LiC8 (P6/mmm)
functional: r2SCAN
net moment: 0.00 μB/atom

FeCoP2 (Pmn21)
functional: r2SCAN
net moment: 0.00 μB/atom

KWN2 (P4/nmm)
functional: rev-vdW-DF2
net moment: 0.00 μB/atom

Cr4AlB4 (Immm)
functional: PBEsol
net moment: 0.00 μB/atom

Cd6Si5Sb12 (I-43m)
functional: r2SCAN
net moment: 0.00 μB/atom

ThSn4 (P4/mmm)
functional: r2SCAN
net moment: 0.00 μB/atom

NaBiS2 (C2/c)
functional: r2SCAN
net moment: 0.00 μB/atom

MgSnN2 (P4/m)
functional: HSE06
net moment: 0.00 μB/atom

ThSn2N (P4/nmm)
functional: r2SCAN
net moment: 0.00 μB/atom

Y2Sc2Zr2BeB11 (Pm)
functional: r2SCAN
net moment: 0.00 μB/atom

ScCo2Sn (Fm-3m)
functional: r2SCAN
net moment: 0.00 μB/atom
measured: saturation moment per atom = 0.255 μB (at 4.2 or 5 K)

CaMgN (C2/m)
functional: r2SCAN
net moment: 0.03 μB/atom

CdZn2Ge3As2P4 (I-42d)
functional: r2SCAN
net moment: 0.00 μB/atom

Mg2Zn3Ti5O15 (R-3)
functional: r2SCAN+U
net moment: 0.00 μB/atom

Li2MgTiO4 (C2/m)
functional: r2SCAN+U
net moment: 0.00 μB/atom

HfZrN2 (R-3m)
functional: r2SCAN
net moment: 0.00 μB/atom

CdZn2TeI2Br2 (I-4m2)
functional: r2SCANh
net moment: 0.00 μB/atom

Hf2TiSiO8 (I-4)
functional: r2SCAN
net moment: 0.00 μB/atom

SiC (P-3m1)
functional: HSE06
net moment: 0.00 μB/atom

Cs2NiInO4 (Cmc21)
functional: r2SCAN+U
net moment: 0.00 μB/atom

NaInSeS (P3m1)
functional: r2SCAN+rVV10
net moment: 0.00 μB/atom

AgCd2GaPo4 (Pmn21)
functional: r2SCAN
net moment: 0.00 μB/atom

CsPbSb (P63mc)
functional: r2SCAN+rVV10
net moment: 0.00 μB/atom

ZnSi3P2 (I-4m2)
functional: HSEsol
net moment: 0.00 μB/atom

SnGeS2 (Pmc21)
functional: r2SCAN+rVV10
net moment: 0.00 μB/atom

Zr5Si4O2S4 (I4mm)
functional: r2SCAN
net moment: 0.00 μB/atom

Li3NbO4 (I-42m)
functional: r2SCAN+U
net moment: 0.00 μB/atom

TlPdF5 (P212121)
functional: r2SCAN
net moment: 0.00 μB/atom

Nb6NiSn (Pm-3)
functional: r2SCAN
net moment: 0.27 μB/atom

NbNiTe2 (Pmna)
functional: r2SCAN+rVV10
net moment: 0.00 μB/atom

NbVB2C (R3m)
functional: r2SCAN
net moment: 0.00 μB/atom

Y2Zr2O7 pyrochlore
functional: HSE06
net moment: 0.00 μB/atom